{"compound": "La5 Mn1 O16 Os3", "space_group": "P-1", "method": "PBE+U", "calculated gap between filled and empty bands at the mesh's k-points, which can be wider than the band gap (0 if under 0.1 eV) [eV]": 0.00}